crystal  symmetry  theory  result
hexagonal Ge₂Mo₂N₅  P6₃/mmc, #194  r2SCAN meta-GGA  magnetic moment per atom 0.00 Bohr magnetons per atom
cubic ordered Hf₀.₇₅Zr₀.₂₅N  Pm3̄m, #221  r2SCAN meta-GGA  spin polarization of the current (negative for minority spin) 0.00 %; minimum plasma frequency over all directions 8.91 eV; highest Drude plasma frequency along any direction 8.91 eV; ρ0λ 6.9 10⁻¹⁶ Ω m²; resistivity times electron mean free path along the axis where the product is smallest 6.9 10⁻¹⁶ Ω m²; ρλ along the worst axis 6.9 10⁻¹⁶ Ω m²
Ti4GeB4N  R3m  r2SCAN meta-GGA  bulk modulus K 220 GPa
rhombohedral Zn₂CuYTe₄  R3m, #160  an optimally tuned hybrid (PBE-based, with a spin-orbit correction)  theoretical smallest vertical gap minus fundamental gap at the optimally tuned hybrid level 0.83 eV